Calculated properties

Ca$_6$EuO$_{17}$P$_4$ [R-3m] | r2SCAN | magnetic moment: 0.25 μ_B/atom
Al$_2$VS$_4$ (aluminum vanadium sulfide) [C2/m] | r2SCAN | magnetic moment: 0.00 μ_B/atom
FeCo3Ga2 [P-3m1] | r2SCAN | magnetic moment: 0.00 μ_B/atom
MnNb$_2$Te$_4$ (manganese niobium telluride) [C2/m] | r2SCAN | magnetic moment: 0.00 μ_B/atom